r2SCAN+U gives FeO6PdPt2 (space group #65) a ΔHf of -0.9 eV atom⁻¹. r2SCAN meta-GGA gives C3Cr2Y2 (space group #12) a ΔHf of -0.3 eV atom⁻¹. r2SCAN meta-GGA predicts that IrLa4O7 (space group #12) has a ΔHf of -3.1 eV atom⁻¹. r2SCAN+U predicts that CsHMnO10P3 (space group #5) has a ΔHf of -2.3 eV atom⁻¹. r2SCAN+rVV10 gives I2OTa (space group #12) a ΔHf of -1.5 eV atom⁻¹. r2SCAN meta-GGA predicts that O6RhSr2Zr (space group #12) has a ΔHf of -2.7 eV atom⁻¹. r2SCAN meta-GGA gives BiMgO3 (space group #14) a ΔHf of -1.7 eV atom⁻¹. r2SCAN meta-GGA gives GeP4SnZn2 (space group #82) a ΔHf of -0.3 eV atom⁻¹. r2SCAN+rVV10 gives CsLaZnTe3 (space group Cmcm) a ΔHf of -1.4 eV atom⁻¹. r2SCAN meta-GGA gives MnRh2S4 (space group #227) a ΔHf of -0.8 eV atom⁻¹. r2SCAN+rVV10 gives MoS8V3 (space group #8) a ΔHf of -1.0 eV atom⁻¹. r2SCAN meta-GGA gives O5Sc2Ti (space group #63) a ΔHf of -3.7 eV atom⁻¹.